First-principles data

PBEsol + non-self-consistent spin-orbit coupling on rescaled r2SCAN geometries gives a free-standing (110) nanofilm (thickness 1.74 nm) of TaC (tantalum monocarbide) in Fm3̄m (11 atomic layers thick, [11̄0] transport direction, T = 300 K) (remark: not checked against measurements) a width-normalized ballistic conductance of 14.0 G₀/nm, an area-specific ballistic conductance G_bal/A of 0.626 ×10¹⁵ S/m², a per-area ballistic conductance ratio (G/A)/(G/A)_bulk of 0.579 and a ratio of electrical conductivity to that of the bulk for a common constant relaxation time of 0.312.

RPBE on rescaled r2SCAN geometries gives a free-standing (0001) nanofilm (thickness 0.49 nm) of Ta₂N (ditantalum nitride) in P3̄m1 (3 atomic layers thick, terminated on each side by Ta 1.26 Å above the next N plane before relaxation, current in the [112̄0] direction at 300 K) (remark: not checked against measurements) a ballistic Landauer conductance per unit width at μ − E_F = -0.2 eV of 5.06 G₀/nm, a ballistic Landauer conductance per unit width at μ − E_F = -0.1 eV of 5.27 G₀/nm, a ballistic Landauer conductance per unit width at μ − E_F = +0.1 eV of 5.93 G₀/nm and a ballistic Landauer conductance per unit width at μ − E_F = +0.2 eV of 6.18 G₀/nm.

DFT (PBEsol) gives a free-standing (110) nanofilm (thickness 0.73 nm) of Ni (nickel) in Fm3̄m (6 atomic layers thick, [11̄0] transport direction, T = 300 K) (remark: not checked against measurements) a width-normalized ballistic conductance of 15.2 G₀/nm, an area-specific ballistic conductance G_bal/A of 1.61 ×10¹⁵ S/m², a per-area ballistic conductance ratio (G/A)/(G/A)_bulk of 0.845, a ratio of electrical conductivity to that of the bulk for a common constant relaxation time of 0.849 and a relative contribution of the majority spin channel to the total ballistic conductance of 34 %.

PBEsol + non-self-consistent spin-orbit coupling on rescaled r2SCAN geometries predicts that a free-standing (101) nanofilm (thickness 1.26 nm) of Ru-Al compound Ru₂Al₃ in I4/mmm (21 atomic layers, symmetric Al termination, as-cut d_12 = 0.58 Å to the subsurface Al layer, T = 300 K, I ∥ [010]) (remark: not checked against measurements) has a width-normalized ballistic conductance of 8.54 G₀/nm, an area-specific ballistic conductance G_bal/A of 0.525 ×10¹⁵ S/m², a per-area ballistic conductance ratio (G/A)/(G/A)_bulk of 1.07 and a ratio of electrical conductivity to that of the bulk for a common constant relaxation time of 0.778.

PBEsol + non-self-consistent spin-orbit coupling on rescaled r2SCAN geometries gives a free-standing 0.94 nm thick (112) film of Al3Hf in I4/mmm (D022 structure, 4 atomic layers, 300 K, current along [1-10]) (remark: not checked against measurements) a ballistic Landauer conductance per unit width at μ − E_F = -0.2 eV of 4.20 G₀/nm, a ballistic Landauer conductance per unit width at μ − E_F = -0.1 eV of 4.68 G₀/nm, a ballistic Landauer conductance per unit width at μ − E_F = +0.1 eV of 4.27 G₀/nm and a ballistic Landauer conductance per unit width at μ − E_F = +0.2 eV of 4.34 G₀/nm.

PBEsol on rescaled r2SCAN geometries gives a free-standing (0001) nanofilm (thickness 2.99 nm) of Cu-Al compound Cu₂Al₃ in P3̄m1 (30 atomic layers thick, terminated on each side by Al 0.95 Å above the next Cu plane before relaxation, current in the [112̄0] direction at 300 K) (remark: not checked against measurements; run without spin, though it may be magnetic) a width-normalized ballistic conductance of 24.2 G₀/nm, an area-specific ballistic conductance G_bal/A of 0.626 ×10¹⁵ S/m², a per-area ballistic conductance ratio (G/A)/(G/A)_bulk of 1.08 and a ratio of electrical conductivity to that of the bulk for a common constant relaxation time of 0.826.

r2SCAN meta-GGA gives a free-standing 0.7 nm thick (100) film of Ru2Si in Pnma (16 atomic layers, both faces Ru-terminated and cut 0.18 Å above the next Si layer, 300 K, current along [001]) (remark: not checked against measurements; magnetic here, unlike the bulk, perhaps spuriously; functionals differ widely on its moments) a width-normalized ballistic conductance of 2.89 G₀/nm, an area-specific ballistic conductance G_bal/A of 0.318 ×10¹⁵ S/m², a per-area ballistic conductance ratio (G/A)/(G/A)_bulk of 0.588, a ratio of electrical conductivity to that of the bulk for a common constant relaxation time of 0.306 and a relative contribution of the majority spin channel to the total ballistic conductance of 65 %.

PBEsol on rescaled r2SCAN geometries gives a free-standing (001) nanofilm (thickness 0.55 nm) of HfSi₂ (hafnium disilicide) in Cmcm (3 atomic layers thick, [100] transport direction, T = 300 K) (remark: not checked against measurements) a width-normalized ballistic conductance of 5.52 G₀/nm, an area-specific ballistic conductance G_bal/A of 0.789 ×10¹⁵ S/m², a per-area ballistic conductance ratio (G/A)/(G/A)_bulk of 2.10 and a ratio of electrical conductivity to that of the bulk for a common constant relaxation time of 1.84.

RPBE on rescaled r2SCAN geometries gives a free-standing 0.87 nm thick (111) film of TiSi2 in Fddd (with a the shortest axis and c the longest, 14 atomic layers, both faces Si-terminated and cut 0.28 Å above the next Si layer, with 4.4 Cl atoms/nm² adsorbed in an ordered layer on the top face, 300 K, current along [1-10]) (remark: not checked against measurements) a ballistic Landauer conductance per unit width at μ − E_F = -0.2 eV of 5.61 G₀/nm, a ballistic Landauer conductance per unit width at μ − E_F = -0.1 eV of 4.06 G₀/nm, a ballistic Landauer conductance per unit width at μ − E_F = +0.1 eV of 4.37 G₀/nm and a ballistic Landauer conductance per unit width at μ − E_F = +0.2 eV of 3.98 G₀/nm.

PBEsol on rescaled r2SCAN geometries predicts that a free-standing (110) nanofilm (thickness 1.3 nm) of Al₃Sc (scandium trialuminide) in Pm3̄m (9 atomic planes, Al termination on each side, ordered F adsorption on the top surface at 4.2 atoms nm⁻², [11̄0] transport at 300 K) (remark: not checked against measurements) has a ballistic Landauer conductance per unit width at μ − E_F = -0.2 eV of 7.72 G₀/nm, a ballistic Landauer conductance per unit width at μ − E_F = -0.1 eV of 7.85 G₀/nm, a ballistic Landauer conductance per unit width at μ − E_F = +0.1 eV of 7.22 G₀/nm and a ballistic Landauer conductance per unit width at μ − E_F = +0.2 eV of 7.17 G₀/nm.

r2SCAN meta-GGA predicts that a free-standing (100) nanofilm (thickness 1.84 nm) of NbP (niobium phosphide) in I4₁md (11 atomic layers thick, [001] transport direction, T = 300 K) (remark: not checked against measurements; magnetic here, unlike the bulk, perhaps spuriously; functionals differ widely on its moments; very sensitive to the Fermi level) has a width-normalized ballistic conductance of 2.06 G₀/nm, an area-specific ballistic conductance G_bal/A of 0.0864 ×10¹⁵ S/m², a per-area ballistic conductance ratio (G/A)/(G/A)_bulk of 3.42, a ratio of electrical conductivity to that of the bulk for a common constant relaxation time of 1.99 and a relative contribution of the majority spin channel to the total ballistic conductance of 61 %.

r2SCAN meta-GGA predicts that a free-standing 0.38 nm thick (101) film of W2N in I41/amd (6 atomic layers, both faces W-terminated and cut 0.94 Å above the next N/W layer, 300 K, current along [1-1-1]) (remark: not checked against measurements) has a ballistic Landauer conductance per unit width at μ − E_F = -0.2 eV of 4.84 G₀/nm, a ballistic Landauer conductance per unit width at μ − E_F = -0.1 eV of 4.81 G₀/nm, a ballistic Landauer conductance per unit width at μ − E_F = +0.1 eV of 4.71 G₀/nm and a ballistic Landauer conductance per unit width at μ − E_F = +0.2 eV of 4.79 G₀/nm.